Computed values

| Crystal | Space group | Method | Volume [Å³/atom] |
|---|---|---|---|
| Rb2WN2F2 | Fmm2 | DFT (r2SCAN) | 17.4 |